Task: estimate the r2SCAN on r2SCAN+rVV10 geometries result for the adsorbed product of the step InMe3 → InMe2* + Me* on clean (111) surface of rhodium (surface coverage 1.01 nm⁻²) (remark: the product may have lower forms).
Answer: work function with the adsorbate present 4.60 eV

Q: What does r2SCAN on r2SCAN+rVV10 geometries give for reacted HF (split into F (on Ir) and H (on O)) on 0.25 ML O(fcc)/Ir(111)-(2×2) (surface coverage 0.98 nm⁻²) (remark: other products may be lower)?
A: The work function with the adsorbate present is 5.95 eV.